First-principles data

| Compound | Space group | Case | Method | Remark | Result |
|---|---|---|---|---|---|
| NiSi2 | Fm-3m | Sc substituting for Ni, 1 in 8 | r2SCAN+rVV10 | - | density of states within about 0.4 eV of the Fermi level 0.303 states/eV per atom |
| Nb₅Se₄ | #87 | vanadium incorporated on the Nb sublattice (7-fold site), 1 in every 15 substituted | r²SCAN | - | density of states within about 0.4 eV of the Fermi level 0.557 states/eV per atom |
| MgAg2AsS4 | I-4 | neutral As vacancy, 32-atom cell | r²SCAN | - | density of states within about 0.4 eV of the Fermi level 0.286 states/eV per atom |
| Ta₃Mn | #123 | vanadium incorporated on the Ta sublattice (13-fold site), 1 in every 24 substituted | GGA-PBEsol | - | density of states within about 0.4 eV of the Fermi level 0.736 states/eV per atom |
| YScIr | #157 | - | vdW-DF-cx | - | density of states within about 0.4 eV of the Fermi level 1.021 states/eV per atom |
| La₃Zn₂Sn₂ | #71 | - | BEEF-vdW | - | density of states within about 0.4 eV of the Fermi level 0.901 states/eV per atom |
| Y4Zn3Al | Pmmm | neutral Al vacancy, 32-atom cell | DFT-LDA | - | density of states within about 0.4 eV of the Fermi level 0.890 states/eV per atom |
| Mn3Co | I4/mmm | neutral Co vacancy, 32-atom cell | BEEF-vdW | doubtful | density of states within about 0.4 eV of the Fermi level 1.124 states/eV per atom; spin polarisation near the Fermi level 8.73 %; net spin moment of the cell 7.627 μB; largest spin moment on one atom 2.053 μB |
| Fe3Co2Ni7 | Pmmm | Au substituting for Ni (site 4 of 4), 14.3% Au | WC | - | density of states within about 0.4 eV of the Fermi level 0.883 states/eV per atom; spin polarisation near the Fermi level -58.48 %; net spin moment of the cell 15.21 μB; largest spin moment on one atom 2.773 μB |
| TaIrAl | #189 | - | TPSS | - | density of states within about 0.4 eV of the Fermi level 0.428 states/eV per atom |
| CaAuGa₆ | #123 | Cu incorporated on the Au sublattice (CuAu), 1 in every 4 substituted | r2SCAN+SOC | - | density of states within about 0.4 eV of the Fermi level 0.262 states/eV per atom |
| RuNiCu₂Al₄ | #38 | Si incorporated on the Al sublattice (SiAl) (site 1 of 2), 1 in every 16 substituted | optB88-vdW | - | density of states within about 0.4 eV of the Fermi level 0.324 states/eV per atom |